First-principles data

Within RPBE//r2SCAN+rVV10, the reaction O-Zr(C5H5)(NMe2)2* + NH3 → O-Zr(C5H5)(NH2)(NMe2)* + HNMe2 (co-reactant's ligand exchange; following O-H* + ZrCp(NMe2)3 → O-Zr(C5H5)(NMe2)2* + HNMe2; the grafted Zr is bonded to one O of the surface) on α-cristobalite SiO2(101) with 4.9 single Si-OH groups per nm² (surface supercell of 1.63 nm²) (remark: r2SCAN+rVV10 missed its lab check on barriers; a barrierless path may exist; a higher saddle may lie on the way; a lower path may exist; other bonds change too) is found to have an E_a,rev (largest minimum-to-saddle rise) of 0.36 eV.